Compound  System  Theory  Shortest oxygen–cobalt distance, from the molecule to the surface [Å]  Shortest aluminum–cobalt distance, from the molecule to the surface [Å]  max. Δd/d0 of the molecule's Al-O bonds on adsorption [%]  net Bader charge on the adsorbed molecule [e]
clean (0001) facet of Co  isopropoxodimethylaluminium adsorbed, lateral cell area: 0.84 nm²  r2SCAN+rVV10  1.94  2.67  7  0.04